DFT results

r2SCAN+rVV10 run on F-doped silicon oxide (SiOF) with 7 at.% F (amorphous Si36F8O68 model), reaction Si-F + HF → Si-F + HF of one molecule with one Si-F bond, at one 1.58 Å bond picked as typical, with the attacked Si bonded to F at 1.58, O at 1.60, O at 1.60 and O at 1.61 Å, and the leaving F to 1 Si, with the molecule beside it, before it reacts (remark: the glass is a bond-switching model) finished: distance between the attacked Si and the leaving F = 1.61 Å, Si···F separation of the attacked centre and the guest molecule's F = 3.33 Å, distance of the transferred hydrogen atom from the molecule's fluorine atom = 0.94 Å, distance between the leaving F and the transferred H = 1.76 Å